DFT results

With r²SCAN, we obtain for UMg₂Na₃S₆ in C2/m a C46 of 4.4 GPa.
Calculations on SmIr2B2 in Fddd with r²SCAN yield a C11 of 235 GPa, a C12 of 165 GPa, a C13 of 212 GPa, a C22 of 346 GPa, a C23 of 138 GPa and a C33 of 260 GPa.
Calculations on Ga₄Au₃MgCa₂ in P4̄m2 with r²SCAN yield a C11 of 83.0 GPa, a C12 of 64.8 GPa, a C13 of 69.2 GPa, a C33 of 113 GPa, a C44 of 31.2 GPa and a C66 of 31.8 GPa.
Calculations on Ga₄AuPt₃La₂ in P4̄m2 with r²SCAN yield a C11 of 164 GPa, a C12 of 77.1 GPa, a C13 of 117 GPa, a C33 of 152 GPa, a C44 of 34.4 GPa and a C66 of 3.7 GPa.
With r²SCAN, we obtain for BaMo₂O₁₁Se₂ in Cmc2₁ a C11 of 146 GPa, a C12 of 49.2 GPa, a C13 of 49.5 GPa, a C22 of 64.9 GPa, a C23 of 29.0 GPa and a C33 of 68.7 GPa.
With r2SCAN+U, we obtain for fairfieldite (Ca₂Mn(PO₄)₂·2H₂O) a C11 of 163 GPa, a C12 of 63.9 GPa, a C13 of 45.5 GPa, a C22 of 134 GPa, a C23 of 49.4 GPa and a C33 of 151 GPa.
Calculations on Sc₂Ba₂O₅ in Pbam with r²SCAN yield a C11 of 183 GPa, a C12 of 51.5 GPa, a C13 of 82.1 GPa, a C22 of 169 GPa, a C23 of 102 GPa and a C33 of 156 GPa.
With r²SCAN, we obtain for Ti₂ZrGe in Cmcm a C44 of 81.6 GPa, a C55 of 106 GPa and a C66 of 84.3 GPa.
Calculations on La6CrSn2S14 in P1 with r²SCAN yield a C45 of 1.3 GPa, a C46 of 2.9 GPa and a C56 of 0.0 GPa.
With r²SCAN, we obtain for Ni6PtSb in Fm-3m a C11 of 275 GPa, a C12 of 156 GPa and a C44 of 103 GPa.
Calculations on TaGaMnO₆ in P4₂nm with r2SCAN+U yield a C11 of 307 GPa, a C12 of 204 GPa, a C13 of 160 GPa, a C33 of 480 GPa, a C44 of 126 GPa and a C66 of 218 GPa.
With r²SCAN, we obtain for Y2Au2Si3 in Cmcm a C11 of 171 GPa, a C12 of 66.3 GPa, a C13 of 86.7 GPa, a C22 of 207 GPa, a C23 of 77.7 GPa and a C33 of 202 GPa.
Calculations on AlCa₂Ge₂ in C2/m with r²SCAN yield a C11 of 67.3 GPa, a C12 of 42.3 GPa, a C13 of 23.3 GPa, a C22 of 90.4 GPa, a C23 of 27.5 GPa and a C33 of 119 GPa.
Calculations on Sn₅PtCa₃ in P6̄2m with r²SCAN yield a C11 of 69.4 GPa, a C12 of 65.6 GPa, a C13 of 29.0 GPa, a C33 of 105 GPa and a C44 of 23.9 GPa.
With r²SCAN, we obtain for CuLaSeS in P2₁/c a C46 of -2.7 GPa.
Calculations on MnZr2S4 in Cm with r²SCAN yield a C46 of -9.8 GPa.